HSE06 on r²SCAN geometries predicts that an O atom (bonded to 3 In and 1 Ga; to 2 In and 1 Ga without the defect; 2.58 Å from the defect) at an O vacancy holding one H (charge +1; as H on metal; the missing O was bonded to 2 Ga and 1 Zn; nearest metals Ga at 1.8 Å, Ga at 2.0 Å, Zn at 2.7 Å, Zn at 2.9 Å and Zn at 3.2 Å) in amorphous InGaZnO4 quenched at 3 K/ps (remark: such values missed their lab check; a learned potential made the glass) has a ¹⁷O NMR quadrupolar coupling parameter C_Q of 3.48 MHz.
RPA@PBEsol//r²SCAN+rVV10 gives the reaction H(surface) + HF(g) → F(surface) + H2(g) on 2×1-reconstructed Si0.5Ge0.5(100) surface, one H per dimer atom, after 1.6 H per square nanometre are replaced by F (1.23 nm^2 surface supercell) (remark: r2SCAN+rVV10 missed its lab check on metals; one random arrangement of the alloy) a mean reaction energy between zero coverage and this coverage of -0.97 eV.
harmonic transition-state theory on r²SCAN+rVV10//rev-vdW-DF2 predicts that the reaction Ru(acac)2(CO)2* → Ru(acac)2(CO)* + CO* on Ru(0001) precovered with 5.0 H per nm² (1.59 nm² cell, acac: acetylacetonate) (remark: the same calculation in rev-vdW-DF2 missed its lab check on clean surfaces' barriers; the search may have missed a lower arrangement of the layer; any barrier to entering the layer is left out; may be too fast, as any rise to the separated fragments isn't counted) has a log10 of the reactive uptake coefficient at 300 °C, excluding site blocking by the layer of 0.0.
HSE06 on r²SCAN geometries gives amorphous SiOₓ (x = 1.5) containing one interstitial In atom (energetically preferred site of each cell, arithmetic mean over cells) (remark: not checked against measurements; the glass is a bond-switching model) a (+1/0) CTL above the VBM of 2.64 eV.
CCSD(T)//PBE0-D3(BJ) predicts that the gas-phase reaction SbH2(tBu) → SbH + isobutane (remark: not checked against measurements; the products need a change of spin) has a ΔH^‡(298 K), single step of 175.4 kJ mol⁻¹.
r²SCAN+rVV10 gives Ti-for-Zr substitution in a freestanding 1T-phase ZrS2 monolayer (remark: not checked against measurements) a formation energy when neutral (from hcp Ti and hcp Zr) of 1.07 eV.
PBEsol ΔSCF on HSE06 geometries predicts that a Si atom (bonded to 3 Si at 2.33 to 2.36 Å and 1 Ge at 2.43 Å; 0.9 Å into the Si0.75Ge0.25 from the interface) in a stack of SiO2 on Si0.75Ge0.25(110) pseudomorphic to Si (remark: atoms' shifts narrowly missed their lab check; one small model of the interface; the frozen core made Si's shifts 12% too large in test molecules) has a Si 2p chemical shift from the average binding energy in the bulk-like region of the Si0.75Ge0.25 of -0.20 eV, an initial-state Si 2p binding-energy shift with respect to the average line position in the Si0.75Ge0.25 interior of -0.35 eV and a screening contribution to the Si 2p binding energy shift relative to the average in the Si0.75Ge0.25 interior of 0.15 eV.
LDA predicts that In,Ta-codoped polar orthorhombic HfO2 (Pca2₁) with 3.12% In and 3.12% Ta on the cation sites (unstressed, disorder represented by a single Hf30InTaO64 quasirandom cell) (remark: not checked against measurements) has a bulk modulus (Voigt–Reuss–Hill average) of 236 GPa and a shear modulus (Voigt–Reuss–Hill average) of 118 GPa.
PBEsol + non-self-consistent spin-orbit coupling on rescaled r²SCAN geometries gives an unsupported nanowire of diameter 1.09 nm with its axis along [110], made of Ta (space group Im-3m) (24 atoms per unit cell, T = 300 K, transport along the wire axis) (remark: not checked against measurements; functionals differ widely on its moments) a ballistic conductance of 10.0 G₀, a ballistic conductance per unit area of 0.850 ×10¹⁵ S/m², a ballistic G/A as a fraction of the bulk value of 0.471 and a (σ/τ)/(σ/τ)_bulk at equal constant τ of 0.231.
rev-vdW-DF2 gives MeSO3H adsorbed on bare Mo(110) (coverage 0.89 per nm², intact) (remark: the same calculation in r2SCAN+rVV10 missed its lab check; at best metastable, as a reacted form is lower in r2SCAN+rVV10) an adsorption energy (negative if bound) of -0.99 eV.
binary-encounter-Bethe (BEB) theory on Hartree-Fock orbitals with an ωB97M-V threshold predicts that gaseous InCl(PH3) (name: chloro(phosphine)indium) (remark: not checked against measurements) has a peak total electron-impact ionisation cross-section of 12.5 Å² and an incident electron energy at maximum ionization cross section of 64 eV.
HSE06-D3(BJ)//r²SCAN+rVV10 gives the etch reaction HfF4(s) + 3 CH3OH(g) → HfF(OCH3)3(g) + 3 HF(g) of bulk crystalline HfF4 (space group C2/c) (remark: only r2SCAN+rVV10 has a lab check's verdict) an overall reaction energy per atom removed of 3.56 eV.
PBE0-D3(BJ)//ωB97X-D3(BJ) gives the gas-phase ion-pair formation e⁻ + disilazane → SiH3NH⁺ (rearranged) + SiH3⁻ + e⁻ (remark: not checked against measurements) a thermochemical threshold at 0 K of 9.01 eV.
ωB97M-V//ωB97X-D3(BJ) predicts that the gas-phase dissociation Ni(CO)(N2)⁺ → Ni(CO)⁺ + N2 (remark: not checked against measurements; unsure, as CCSD(T) disagrees; the double hybrid and the other functionals disagree) has an E_diss at 0 K of 1.11 eV.
r²SCAN-D4//ωB97X-D3(BJ) gives gaseous Hf(NEt2) (name: (diethylamido)hafnium) (remark: not checked against measurements) a vertical ionisation energy (VIE) of 5.85 eV and an adiabatic IP of 5.70 eV.
harmonic transition-state theory on rev-vdW-DF2 gives the reaction MoOBr3* → MoOBr2* + Br* on Mo/Si-terminated tetragonal MoSi2(110) (remark: this method missed its lab check on barriers) a log10 of the forward rate constant in s⁻¹ at 200 °C of 9.7, a log10 of the forward rate constant in s⁻¹ at 300 °C of 10.3, a log10 of the forward rate constant in s⁻¹ at 400 °C of 10.6 and a log10 of the site-normalized backward rate constant in s⁻¹ at unit coverages, 300 °C of 11.3.
PBEsol predicts that Pd segregated at the Σ9 (221)[1-10] symmetric tilt grain boundary in fcc Cu (areal solute density 1/0.77 nm⁻²) (remark: the same calculation in r2SCAN missed its lab check) has a min E_seg vs. substitutional solute in bulk Cu (E_seg < 0: segregation favored) of -0.09 eV.
r²SCAN+rVV10 gives pseudomorphic Pt on Nb(110) (2 monolayers) a WF of 5.81 eV, a shortest bond from the contact layer to a substrate Nb atom of 2.66 angstrom, a Bader charge q per atom, first atomic layer of -0.47 e, a magnitude of the topmost atomic layer's Hirshfeld magnetic moment per atom (spin only) of 0.00 μ_B and a surface-layer d-band centre with respect to the Fermi level of -1.86 eV.
transition-state theory on HSE06-D3(BJ)//r²SCAN+rVV10 gives the reaction O-H* + TiCl4 → O-TiCl3* + HCl at a full inhibitor layer of butanethiol (bound by BuSH + OH* → C4H9S* + H2O; 2.7 per nm²), less one molecule per cell, on a-TiO2 (4.1 OH/nm²) (1.46 nm² supercell, gas pressure 10 Pa) (remark: not checked against measurements; a higher saddle may lie on the way; an unconfirmed saddle; one patch of a glass that a learned potential made; with estimated vibrations) an Arrhenius activation energy for reaction from the adsorbed state (250 °C) of 0.92 eV, a decadic logarithm of the rate coefficient in s⁻¹ for reaction out of the adsorbed state at 250 °C of 4.2, a log10 of the reverse rate constant in s⁻¹ at 250 °C of 13.0 and a log10 of the reactive uptake coefficient at 250 °C of 0.0.
r2SCAN predicts that an O vacancy holding two H (charge +1; as two H on metals; the missing O was bonded to 1 Ga and 2 Zn; nearest metals Ga at 1.9 Å, Zn at 2.0 Å, Zn at 2.2 Å, Zn at 3.2 Å and Ga at 3.3 Å) in amorphous multicomponent oxide with In, Ga and Zn cations in a mole ratio of 1:1:2 (remark: not checked against measurements; a learned potential made the glass; the structure isn't a minimum in HSE06; this form is never the stable one in HSE06) has a standard deviation of the complete electron paramagnetic resonance line shape from hyperfine coupling to indium, gallium and hydrogen nuclei of 13.1 mT, a second-moment width √M2 of the full In, Ga and H ESR hyperfine envelope omitting the nucleus with the largest share of M2 of 5.3 mT and an unpaired-spin participation ratio relative to the cell size (about 160 atoms) of 0.072.
r2SCAN gives a complex of a Ca atom occupying a Hf lattice site and a N atom occupying an O lattice site in monoclinic HfO2 (charge 0, at a 3-fold site of O, C1 symmetry, atom: the defect's N, with 1 O, 2 Hf and 1 Ca as neighbours) an on-site IFC along the stiffest principal axis (rest of the lattice fixed) of 29.2 eV/Å², an on-site force constant along the intermediate principal axis (all other atoms fixed) of 11.5 eV/Å² and a self-force constant along the softest principal axis with the rest of the lattice frozen of 7.69 eV/Å².
PBE0-D3(BJ)//ωB97X-D3(BJ) predicts that the gas-phase ion-pair formation e⁻ + Mg(NMe2) → Mg⁺ + NMe2⁻ + e⁻ (remark: not checked against measurements) has a thermochemical threshold at 0 K of 8.41 eV.
scalar-relativistic Hartree-Fock predicts that a free pair of neutral sulfur and lutetium atoms (lowest-energy state found, classical scattering from the repulsive branch, as a function of c.m. collision energy) (remark: not checked against measurements) has a σMT(E = 100 eV) of 4.11 Å², a σMT(E = 300 eV) of 2.50 Å², a σMT(E = 1000 eV) of 1.30 Å² and a σMT(E = 3000 eV) of 0.668 Å².
optB88-vdW//rev-vdW-DF2 predicts that the reaction Al(acac)* → Al* + acac* on Al/Rh-terminated RhAl(110) (acac: acetylacetonate) (remark: the same calculation in rev-vdW-DF2 missed its lab check; the saddle has no imaginary mode on a rigid slab; the barrier may be too low, as DFT didn't follow the whole path; DFT didn't follow the whole path) has an ETS − EIS, with the adsorbed reactant as initial state of 2.27 eV.